Computed values

[NEVPT2] Ra2ScAlO5 [Imma]: energy of Cr³⁺'s ⁴T2 band = 1.56 eV, energy of Cr³⁺'s ⁴T1(F) band = 2.55 eV